{"formula": "gaseous VI4", "case": "name: vanadium tetraiodide", "xc": "G0W0@ωB97X-D3(BJ)//ωB97X-D3(BJ)", "remark": "not checked against measurements", "binding energy of the occupied level numbered 13 from the HOMO, degenerate sets counted once [eV]": 21.5}
{"formula": "m-hafnium oxide", "case": "complex formed by Hf-site Lu and Hf-site Lu (Lu_Hf–Lu_Hf), μ_tot(q = +1) = 1 μB, μ_tot(q = 0) = 0 μB", "xc": "DD-r²SCAN", "remark": "the host also self-traps holes; such values missed their lab check", "E_abs for hole photoemission to the valence band from q = +1 (vertical) [eV]": 2.33}
{"formula": "bixbyite scandium oxide", "case": "Sc-site Be (Be_Sc), Wyckoff 24d, CN = 6 (O), d_avg = 2.12 Å", "xc": "r2SCAN", "nearest-neighbour Be–O distance, charge state 0 [angstrom]": 1.58, "displacement of Be from the lattice site in charge state 0 [angstrom]": 0.80}
{"formula": "short-circuited IrO₂(100)/Hf₀.₅Zr₀.₅O₂(001)/IrO₂(100) capacitor with a polar Pca2_1 film and O-terminated electrodes", "case": "8 cation planes thick, ordered alloy, rutile IrO2 strained to fit the film, abrupt single-domain model, polarization counted from cubic fluorite, with 1/2 O removed for each outermost cation at its top interface, polarized toward the top interface", "xc": "PBEsol on r²SCAN+rVV10 geometries", "remark": "not checked against measurements; an electrode reconstructed; the film became distorted at an interface", "out-of-plane electric field in the film (negative when opposite to the polarization) [MV/cm]": -9.7}
{"formula": "the reaction SiH3Cl* → SiH2Cl* + H* on Si-terminated C54-TiSi2(111) precovered with 3.7 N(CH3)2 per nm²", "case": "1.36 nm² cell", "xc": "harmonic transition-state theory on r²SCAN+rVV10//rev-vdW-DF2", "remark": "the same calculation in rev-vdW-DF2 missed its lab check on clean surfaces' barriers; any barrier to entering the layer is left out; no saddle, as the path falls straight to the products", "log10 of the reactive sticking coefficient at 300 °C, neglecting site blocking by the layer": -2.2}
{"formula": "InGaZnO₄ (amorphous)", "case": "O atom (bonded to 1 In and 2 Ga; 3.47 Å from the defect) at an O vacancy holding one H (charge -1; as H on metal; the missing O was bonded to 1 In, 2 Ga and 1 Zn; nearest metals Ga at 1.5 Å, Zn at 1.7 Å, In at 2.4 Å, Ga at 2.5 Å and Ga at 2.9 Å)", "xc": "r2SCAN", "remark": "such values missed their lab check; a learned potential made the glass; it may ionize in a larger cell; metals trap two of the electrons, and in HSE06 such forms are almost never as stable as charge +1", "¹⁷O C_Q [MHz]": 4.42, "EFG tensor asymmetry": 0.49}
{"formula": "hydroxylated m-ZrO₂(001) slab with 7.5 bridge-bonded OH per nm² of surface", "case": "N atom (in C6H17HfN2O; bonded to 2 C and Hf; one of 2 alike) of the adsorbed product of the step O-Hf(NEtMe)3* + H2O → O-Hf(NEtMe)2(OH)* + HNEtMe (earlier: Hf(NEtMe)4 binds at O-H and loses NEtMe as HNEtMe), adsorbed at an areal density of 0.93/nm²", "xc": "r²SCAN ΔSCF on r²SCAN+rVV10 geometries", "remark": "not checked against measurements; the product may have lower forms", "N 1s binding energy shift vs. N bound to 2 C and Hf in gaseous TEMAH [eV]": -0.62, "N 1s binding energy shift excluding final-state screening, with respect to N bonded to 2 C and Hf in gas-phase TEMAHf [eV]": 0.20, "screening part of the N 1s CLS (ref. N bonded to 2 C and Hf in TEMAH gas) [eV]": -0.82}
{"formula": "solid C12H24B3N3 (SMILES C1CCN2B(C1)N1CCCCB1N1CCCCB21)", "case": "molecular crystal, space group C2/c, 4 formula units per primitive cell, an ordered model of a disordered crystal", "xc": "r²SCAN+rVV10//rev-vdW-DF2", "remark": "the same calculation in rev-vdW-DF2 missed its lab check on differences between like compounds", "E_sub (no ZPE or thermal corrections) [kJ/mol]": 124.4, "subl. enthalpy (298 K, ΔE_static − 2RT approximation) [kJ/mol]": 119.5}
{"formula": "bare (0001)-oriented rhenium surface", "case": "ordered monolayer of the carboxylic acid C7H6O2 (R-COOH → RCOO* + ½ H2, R = phenyl), coverage 3.81 molecules nm⁻², 2 per surface cell", "xc": "rev-vdW-DF2", "remark": "this kind of calculation missed its lab check; a ring has leant over, and binds through its carbons", "SAM thickness (uncoated surface's top atom to molecules' top atom, H atoms excluded) [angstrom]": 5.3}
{"formula": "reaction Mo(PhMe)2* → Mo(PhMe)* + PhMe* on Mo(110) precovered with 1.1 PhMe per nm²", "case": "periodic surface cell of 1.75 square nanometres", "xc": "harmonic transition-state theory on r²SCAN+rVV10//rev-vdW-DF2", "remark": "the same calculation in rev-vdW-DF2 missed its lab check on clean surfaces' barriers; the barrier may be far too high, as the path may not begin at the reactant's lowest pose; the path may rise further; only an estimate, as no saddle converged; may be too fast, as any rise to the separated fragments isn't counted", "log10 of the forward rate constant in s⁻¹ at 200 °C": 0.8, "log10 of the forward rate constant in s⁻¹ at 300 °C": 2.9, "log10 of the forward rate constant in s⁻¹ at 400 °C": 4.4}
{"formula": "wurtzite Al₀.₈₆B₀.₁₄N(0001) capacitor with short-circuited Pt(111) electrodes", "case": "thickness 8 cation planes, ordered alloy with the minority cation in zigzag chains, fcc Pt at the film's in-plane lattice, abrupt-interface single-domain model, at the interface carrying the positive bound charge (P pointing toward it)", "xc": "r²SCAN+rVV10", "remark": "not checked against measurements; an electrode reconstructed", "density of atomic contacts across the interface between film-side Al and electrode-side Pt [per nm²]": 21.5, "closest Al(film)···Pt(electrode) contact [angstrom]": 2.46, "mean separation of film Al and electrode Pt atoms in contact across the interface [angstrom]": 2.68}
{"formula": "single gold adatom on a bare TaC(100) surface", "xc": "rev-vdW-DF2", "remark": "the same calculation in r2SCAN+rVV10 missed its lab check on barriers", "hopping barrier along the easiest diffusion direction [eV]": 0.070}